Computed values

gaseous MoF5(NiPr2), name: (diisopropylamido)pentafluoromolybdenum / G0W0@ωB97X-D3(BJ)//ωB97X-D3(BJ) (remark: not checked against measurements) / binding energy of occupied level 13, counted from the highest, with levels of like energy grouped 14.9 eV / binding energy of occupied level 14, counted from the highest, with levels of like energy grouped 15.1 eV / binding energy of occupied level 15, counted from the highest, with levels of like energy grouped 15.6 eV / binding energy of occupied level 16, counted from the highest, with levels of like energy grouped 15.8 eV / binding energy of occupied level 17, counted from the highest, with levels of like energy grouped 16.0 eV / binding energy of occupied level 18, counted from the highest, with levels of like energy grouped 16.6 eV
gaseous InMe(dmae), name: (2-dimethylaminoethoxo)(methyl)indium / G0W0@ωB97X-D3(BJ)//ωB97X-D3(BJ) (remark: not checked against measurements) / binding energy of occupied level 13, counted from the highest, with levels of like energy grouped 13.8 eV / binding energy of occupied level 14, counted from the highest, with levels of like energy grouped 14.0 eV / binding energy of occupied level 15, counted from the highest, with levels of like energy grouped 14.7 eV / binding energy of occupied level 16, counted from the highest, with levels of like energy grouped 14.8 eV / binding energy of occupied level 17, counted from the highest, with levels of like energy grouped 15.1 eV / binding energy of occupied level 18, counted from the highest, with levels of like energy grouped 16.3 eV
gaseous Ti(CH2Ph)Cl3, name: (benzyl)trichlorotitanium / G0W0@ωB97X-D3(BJ)//ωB97X-D3(BJ) (remark: not checked against measurements) / binding energy of occupied level 13, counted from the highest, with levels of like energy grouped 14.6 eV / binding energy of occupied level 14, counted from the highest, with levels of like energy grouped 15.9 eV / binding energy of occupied level 15, counted from the highest, with levels of like energy grouped 17.3 eV / binding energy of occupied level 16, counted from the highest, with levels of like energy grouped 19.3 eV / binding energy of occupied level 17, counted from the highest, with levels of like energy grouped 20.0 eV / binding energy of occupied level 18, counted from the highest, with levels of like energy grouped 21.9 eV
gaseous Fe(CO)4(OH2), name: aquatetracarbonyliron / G0W0@ωB97X-D3(BJ)//ωB97X-D3(BJ) (remark: not checked against measurements) / binding energy of occupied level 13, counted from the highest, with levels of like energy grouped 34.4 eV
gaseous As(OEt)2, name: diethoxoarsenic / G0W0@ωB97X-D3(BJ)//ωB97X-D3(BJ) (remark: not checked against measurements) / binding energy of occupied level 13, counted from the highest, with levels of like energy grouped 14.5 eV / binding energy of occupied level 14, counted from the highest, with levels of like energy grouped 14.6 eV / binding energy of occupied level 15, counted from the highest, with levels of like energy grouped 15.9 eV / binding energy of occupied level 16, counted from the highest, with levels of like energy grouped 16.5 eV / binding energy of occupied level 17, counted from the highest, with levels of like energy grouped 16.6 eV / binding energy of occupied level 18, counted from the highest, with levels of like energy grouped 18.7 eV
gaseous AlMeEt, name: ethyl(methyl)aluminium / G0W0@ωB97X-D3(BJ)//ωB97X-D3(BJ) (remark: not checked against measurements) / binding energy of occupied level 13, counted from the highest, with levels of like energy grouped 23.8 eV
gaseous Mo(NCMe)2, name: bis(acetonitrile)molybdenum / G0W0@ωB97X-D3(BJ)//ωB97X-D3(BJ) (remark: not checked against measurements) / binding energy of occupied level 13, counted from the highest, with levels of like energy grouped 15.1 eV / binding energy of occupied level 14, counted from the highest, with levels of like energy grouped 16.7 eV / binding energy of occupied level 15, counted from the highest, with levels of like energy grouped 23.6 eV / binding energy of occupied level 16, counted from the highest, with levels of like energy grouped 27.2 eV
gaseous FeI(CO), name: carbonyliodoiron / G0W0@ωB97X-D3(BJ)//ωB97X-D3(BJ) (remark: not checked against measurements) / binding energy of occupied level 13, counted from the highest, with levels of like energy grouped 20.0 eV / binding energy of occupied level 14, counted from the highest, with levels of like energy grouped 35.7 eV
gaseous ReOF5, name: pentafluorooxorhenium / G0W0@ωB97X-D3(BJ)//ωB97X-D3(BJ) (remark: not checked against measurements) / binding energy of occupied level 13, counted from the highest, with levels of like energy grouped 38.5 eV
gaseous MoBr2(CO)4, name: dibromotetracarbonylmolybdenum / G0W0@ωB97X-D3(BJ)//ωB97X-D3(BJ) (remark: not checked against measurements) / binding energy of occupied level 13, counted from the highest, with levels of like energy grouped 17.1 eV / binding energy of occupied level 14, counted from the highest, with levels of like energy grouped 19.8 eV / binding energy of occupied level 15, counted from the highest, with levels of like energy grouped 20.1 eV / binding energy of occupied level 16, counted from the highest, with levels of like energy grouped 23.2 eV / binding energy of occupied level 17, counted from the highest, with levels of like energy grouped 36.0 eV
gaseous AgCp, name: (cyclopentadienyl)silver / G0W0@ωB97X-D3(BJ)//ωB97X-D3(BJ) (remark: not checked against measurements) / binding energy of occupied level 13, counted from the highest, with levels of like energy grouped 25.7 eV
gaseous Cu(NH2)2, name: diamidocopper / G0W0@ωB97X-D3(BJ)//ωB97X-D3(BJ) (remark: not checked against measurements) / binding energy of occupied level 13, counted from the highest, with levels of like energy grouped 14.8 eV / binding energy of occupied level 14, counted from the highest, with levels of like energy grouped 15.9 eV / binding energy of occupied level 15, counted from the highest, with levels of like energy grouped 16.0 eV / binding energy of occupied level 16, counted from the highest, with levels of like energy grouped 25.4 eV / binding energy of occupied level 17, counted from the highest, with levels of like energy grouped 25.9 eV
gaseous GaMe(CF3), name: methyl(trifluoromethyl)gallium / G0W0@ωB97X-D3(BJ)//ωB97X-D3(BJ) (remark: not checked against measurements) / binding energy of occupied level 13, counted from the highest, with levels of like energy grouped 19.4 eV / binding energy of occupied level 14, counted from the highest, with levels of like energy grouped 22.7 eV / binding energy of occupied level 15, counted from the highest, with levels of like energy grouped 22.7 eV / binding energy of occupied level 16, counted from the highest, with levels of like energy grouped 26.8 eV / binding energy of occupied level 17, counted from the highest, with levels of like energy grouped 37.4 eV / binding energy of occupied level 18, counted from the highest, with levels of like energy grouped 39.9 eV
gaseous RhHCl, name: chlorohydridorhodium / G0W0@ωB97X-D3(BJ)//ωB97X-D3(BJ) (remark: not checked against measurements) / binding energy of occupied level 13, counted from the highest, with levels of like energy grouped 13.3 eV / binding energy of occupied level 14, counted from the highest, with levels of like energy grouped 23.6 eV
gaseous B(tBu)Cl2, name: (tert-butyl)dichloroborane / G0W0@ωB97X-D3(BJ)//ωB97X-D3(BJ) / binding energy of occupied level 13, counted from the highest, with levels of like energy grouped 19.2 eV
gaseous Si(OH)2(OEt), name: ethoxodihydroxosilicon / G0W0@ωB97X-D3(BJ)//ωB97X-D3(BJ) (remark: not checked against measurements) / binding energy of occupied level 13, counted from the highest, with levels of like energy grouped 16.1 eV / binding energy of occupied level 14, counted from the highest, with levels of like energy grouped 16.9 eV / binding energy of occupied level 15, counted from the highest, with levels of like energy grouped 17.8 eV / binding energy of occupied level 16, counted from the highest, with levels of like energy grouped 19.1 eV / binding energy of occupied level 17, counted from the highest, with levels of like energy grouped 20.8 eV / binding energy of occupied level 18, counted from the highest, with levels of like energy grouped 24.2 eV
gaseous HfCl4(PMe3), name: tetrachloro(trimethylphosphine)hafnium / G0W0@ωB97X-D3(BJ)//ωB97X-D3(BJ) (remark: not checked against measurements) / binding energy of occupied level 13, counted from the highest, with levels of like energy grouped 18.7 eV / binding energy of occupied level 14, counted from the highest, with levels of like energy grouped 23.3 eV / binding energy of occupied level 15, counted from the highest, with levels of like energy grouped 24.1 eV / binding energy of occupied level 16, counted from the highest, with levels of like energy grouped 24.7 eV / binding energy of occupied level 17, counted from the highest, with levels of like energy grouped 24.9 eV
gaseous SiFClBr2, name: dibromochlorofluorosilane / G0W0@ωB97X-D3(BJ)//ωB97X-D3(BJ) (remark: not checked against measurements) / binding energy of occupied level 13, counted from the highest, with levels of like energy grouped 25.0 eV / binding energy of occupied level 14, counted from the highest, with levels of like energy grouped 26.5 eV / binding energy of occupied level 15, counted from the highest, with levels of like energy grouped 38.1 eV
gaseous Zr(NMe2)2(OH), name: bis(dimethylamido)(hydroxo)zirconium / G0W0@ωB97X-D3(BJ)//ωB97X-D3(BJ) (remark: not checked against measurements) / binding energy of occupied level 13, counted from the highest, with levels of like energy grouped 15.3 eV / binding energy of occupied level 14, counted from the highest, with levels of like energy grouped 15.3 eV / binding energy of occupied level 15, counted from the highest, with levels of like energy grouped 15.7 eV / binding energy of occupied level 16, counted from the highest, with levels of like energy grouped 16.2 eV / binding energy of occupied level 17, counted from the highest, with levels of like energy grouped 19.7 eV / binding energy of occupied level 18, counted from the highest, with levels of like energy grouped 22.7 eV
gaseous TiCl3(OCH2CF3), name: trichloro(2,2,2-trifluoroethoxo)titanium / G0W0@ωB97X-D3(BJ)//ωB97X-D3(BJ) (remark: not checked against measurements) / binding energy of occupied level 13, counted from the highest, with levels of like energy grouped 17.6 eV / binding energy of occupied level 14, counted from the highest, with levels of like energy grouped 17.6 eV / binding energy of occupied level 15, counted from the highest, with levels of like energy grouped 19.8 eV / binding energy of occupied level 16, counted from the highest, with levels of like energy grouped 20.8 eV / binding energy of occupied level 17, counted from the highest, with levels of like energy grouped 23.0 eV / binding energy of occupied level 18, counted from the highest, with levels of like energy grouped 24.7 eV
gaseous Y(EtCp)2, name: bis(ethylcyclopentadienyl)yttrium / G0W0@ωB97X-D3(BJ)//ωB97X-D3(BJ) (remark: not checked against measurements) / binding energy of occupied level 13, counted from the highest, with levels of like energy grouped 15.4 eV / binding energy of occupied level 14, counted from the highest, with levels of like energy grouped 16.6 eV / binding energy of occupied level 15, counted from the highest, with levels of like energy grouped 17.4 eV / binding energy of occupied level 16, counted from the highest, with levels of like energy grouped 17.8 eV / binding energy of occupied level 17, counted from the highest, with levels of like energy grouped 20.3 eV / binding energy of occupied level 18, counted from the highest, with levels of like energy grouped 22.1 eV
gaseous Ir(CO)(PMe3), name: carbonyl(trimethylphosphine)iridium / G0W0@ωB97X-D3(BJ)//ωB97X-D3(BJ) (remark: not checked against measurements) / binding energy of occupied level 13, counted from the highest, with levels of like energy grouped 15.4 eV / binding energy of occupied level 14, counted from the highest, with levels of like energy grouped 15.9 eV / binding energy of occupied level 15, counted from the highest, with levels of like energy grouped 18.0 eV / binding energy of occupied level 16, counted from the highest, with levels of like energy grouped 18.5 eV / binding energy of occupied level 17, counted from the highest, with levels of like energy grouped 23.0 eV / binding energy of occupied level 18, counted from the highest, with levels of like energy grouped 24.9 eV
gaseous MoO2(OEt), name: ethoxodioxomolybdenum / G0W0@ωB97X-D3(BJ)//ωB97X-D3(BJ) (remark: not checked against measurements) / binding energy of occupied level 13, counted from the highest, with levels of like energy grouped 16.9 eV / binding energy of occupied level 14, counted from the highest, with levels of like energy grouped 21.2 eV / binding energy of occupied level 15, counted from the highest, with levels of like energy grouped 24.7 eV / binding energy of occupied level 16, counted from the highest, with levels of like energy grouped 27.9 eV / binding energy of occupied level 17, counted from the highest, with levels of like energy grouped 31.3 eV
gaseous P(vinyl)2, name: divinylphosphorus / G0W0@ωB97X-D3(BJ)//ωB97X-D3(BJ) (remark: not checked against measurements) / binding energy of occupied level 13, counted from the highest, with levels of like energy grouped 17.8 eV / binding energy of occupied level 14, counted from the highest, with levels of like energy grouped 19.0 eV / binding energy of occupied level 15, counted from the highest, with levels of like energy grouped 20.8 eV / binding energy of occupied level 16, counted from the highest, with levels of like energy grouped 24.3 eV / binding energy of occupied level 17, counted from the highest, with levels of like energy grouped 24.9 eV